First-principles data

Within SevenNet-0 (machine-learned potential), a neutral interstitial nitrogen atom in Ti4P3 [No. 220] (P-rich environment, 28 atoms per supercell) is found to have a ΔE_f of 0.09 eV. A neutral Ru-on-Cu antisite (site 1 of 8) in RuCu8Al3 [P3m1] (36-atom cell, from the pure elements) was studied in r2SCAN+SOC (remark: doubtful: it includes the strain energy of another functional's geometry), where its ΔE_f equals 0.24 eV.